With PBEsol, we obtain for Ru substituting for Al at the Σ9 (221)[1-10] symmetric tilt grain boundary in CsCl-type RuAl (boundary-plane supercell of 0.80 nm² containing one antisite atom) (remark: not checked against measurements) a segregation energy at the most stable site, relative to a substitutional site in bulk RuAl (negative = favorable segregation) of -0.55 eV.